Calculated properties

thermal ALD of CuAl2 on Al/Cu-terminated θ-CuAl2(101) from Cu(hfac)(vtms), then Al(C2H5)3, doses: 10 Pa for 2 s then 100 Pa for 10 s, with 5 s purges, hfac: hexafluoroacetylacetonate, vtms: vinyltrimethylsilane, SiC5H12 | a mean-field microkinetic model on optB88-vdW//rev-vdW-DF2 (worse than guessing on published processes) (remark: this model missed its lab check; the precursor already loosens a ligand as it lands; the model has no sink for the precursor's carbon, so any that stays limits growth; saturation is unsure, as dense layers rebuild the surface; no growth of CuAl2, with solid AlF3 favoured; that may be false, as this functional puts deposition too far uphill) | net growth per cycle of aluminum at a deposition temperature of 100 °C 0.00 atoms/nm² | net growth per cycle of copper at a deposition temperature of 100 °C 0.00 atoms/nm²
thermal ALD of Ni2Al3 on Al-terminated Ni2Al3(10-11) from Ni(tmeda)Cl2, then Al(CH3)2Cl, then H2, doses: 10 Pa for 2 s then 100 Pa for 10 s then 100 Pa for 10 s, with 5 s purges, tmeda: tetramethylethylenediamine | a mean-field microkinetic model on optB88-vdW//rev-vdW-DF2 (worse than guessing on published processes) (remark: this model missed its lab check; the precursor already loosens a ligand as it lands; the model has no sink for the precursor's carbon, so any that stays limits growth; self-limited growth, with solid C favoured) | net growth per cycle of aluminum at a deposition temperature of 300 °C 0.29 atoms/nm² | net growth per cycle of nickel at a deposition temperature of 300 °C 0.20 atoms/nm²